Formula; Case; Theory; Remark; I_IR per cell (in-plane, x + y) [km/mol]
otherwise H-passivated (110) surface of Si; band of the Si-H stretch of SiH bonded to two Cl and Si (one mode per cell) at the reacting site after the step SiHCl3(g) → SiHCl2* + Cl* (at two bonded surface atoms (bare Si and bare Si)), 1.3 nm² cell; PBEsol; "not checked against measurements; the product may have lower forms; rough, from few k-points"; 230